Calculations on Sc2MnAlC (P4/mmm, tetragonal) with DFT (r2SCAN) (remark: doubtful: the cell and its end members may not have kept one structure) yield an energy of mixing from Mn3AlC and Sc3AlC in the Pm-3m structure of 107.2 meV/atom.